According to r2SCAN, Cu2CdSiO4 (I-42m) has a calculated band gap E_g of 0.00 eV. At the HSE06 level, GaTeI (Pnnm) shows a calculated band gap E_g of 2.37 eV. At the r2SCAN level, Lu4Ga12H (C2/m) (spin-restricted) shows a calculated band gap E_g of 0.00 eV. According to r²SCAN+rVV10, NbMo3O11 (P2_1/m) has a calculated band gap E_g of 0.00 eV. At the r2SCAN level, Hf11ZrNi12 (Imm2) shows a calculated band gap E_g of 0.00 eV. At the HSE06 level, ZnSn3O7 (P2/m) shows a calculated band gap E_g of 2.56 eV. According to r2SCAN, Cr2ZrC6Te4 (P-3m1) has a calculated band gap E_g of 0.00 eV. According to HSE06, Gd16MnSi7O40 (P1) has a calculated band gap E_g of 2.93 eV.